Compound  Space group  Method  Shear modulus [GPa]  Young modulus [GPa]
Zr$_{25}$Te$_{48}$  P3, #143  r²SCAN  21  50
PaCo$_{3}$B$_{2}$  P6/mmm, #191  r²SCAN  143  361